DFT-r2SCAN predicts that S substituting Si at the coincidence heterointerface of B20-structure CoSi(001) with O-terminated α-quartz SiO2(0001) (solute on the most compressed Si site, one per 1.54 nm², 8:7 cell match, 0° rotation, SiO2 strain 2.9% and 1.8%) (remark: not checked against measurements; an idealized interface, with no sites tried inside the SiO2; the partner has distorted; the host has moments that may be an artifact; the interface was relaxed in a higher electronic state) has an energy of the segregated solute minus that of the solute on a substitutional site in bulk CoSi of -0.76 eV.